Computed values

an O vacancy near the interface of SiO2 on Si(110), 2.4 Å into the amorphous SiO2 from interface 1, at a site bonded to 2 Si | HISS (remark: one site in one model; shallow levels aren't counted) | stable charge across the gap of Si 0.00 e